Task: estimate the r²SCAN result for rhombohedral Zr4CN3 in R-3m ((0001) biaxial strain, ε = +2.4%).
Answer: near-Fermi-level density of states (DOS, window half-width ≈ 0.2 eV) 0.299 states/eV per atom